tetragonal strontium titanium trioxide in No. 140, Pt replacing Ti (Pt_Ti), charge -1, spin 1/2, about C1 symmetry, nucleus: Ti with 6 O at 1.81 to 2.06 Å, 3.94 Å from the atom with the most spin by HSE06 (remark: not checked against measurements; some of the distortion may be the host's own) => CQ(⁴⁷Ti) -33.1 MHz, asymmetry parameter of the electric-field-gradient (EFG) tensor 0.10
anatase titanium(IV) oxide in No. 141, Co replacing Ti (Co_Ti), charge 0, spin 1/2, about C2v symmetry, nucleus: Ti with 6 O at 1.92 to 2.00 Å, 3.03 Å from the atom with the most spin, mean of 2 alike by HSE06 (remark: not checked against measurements; a lower, rearranged state exists) => CQ(⁴⁷Ti) -10.7 MHz, asymmetry parameter of the electric-field-gradient (EFG) tensor 0.85
wurtzite aluminium nitride in No. 186, Ti-Zn pair (Ti_Al–Zn_Al), charge +1, spin 1/2, about Cs symmetry, nucleus: Ti with 4 N at 1.89 to 1.93 Å, part of the defect, 4.95 Å from the atom with the most spin by DD-PBE0 on HSE06 geometries (remark: not checked against measurements) => CQ(⁴⁷Ti) 11.6 MHz
4H-carborundum, S-Ti pair (S_C–Ti_Si), 4H polytype, charge +1, spin 1/2, on the quasi-cubic site of C and the quasi-cubic site of Si, about Cs symmetry, nucleus: Ti with 4 C at 1.97 to 2.40 Å, 1 S at 2.39 Å and 1 Si at 2.64 Å, part of the defect and with the most spin by DD-PBE0 on HSE06 geometries (remark: not checked against measurements; not fully relaxed) => CQ(⁴⁷Ti) 39.6 MHz
HfO2 in Pca21, Ti on Hf's site next to interstitial H, charge +2, spin 1/2, about C1 symmetry, nucleus: Ti with 7 O at 1.89 to 2.43 Å and 1 H at 2.33 Å, part of the defect, 2.07 Å from the atom with the most spin by r²SCAN on HSE06 geometries (remark: not checked against measurements; the electron may be partly the host's own) => CQ(⁴⁷Ti) 39.8 MHz
periclase (magnesium monoxide), Sc-Ti pair (Sc_Mg–Ti_Mg), charge 0, spin 3/2, about C2v symmetry, nucleus: Ti with 6 O at 2.17 to 2.23 Å, part of the defect and with the most spin by PBEsol on HSE06 geometries (remark: not checked against measurements; the sign means little, as η is near 1) => CQ(⁴⁷Ti) -9.47 MHz